Calculated properties

compound	space group	method	binding energy EB of the indirect exciton screened by both electronic and ionic polarisation [eV]	lowest exciton binding energy including phonon screening [eV]	phonon-screened radius of the lowest exciton [angstrom]	phonon energy ħω below which 90% of the lattice screening arises [meV]	relative decrease in lowest-exciton binding energy from ionic screening [%]	Eb(direct exciton)/ħω(highest polar phonons)
CsTlI2	No. 123	r²SCAN+rVV10	0.1099	0.1099	8.4	12	45	6.28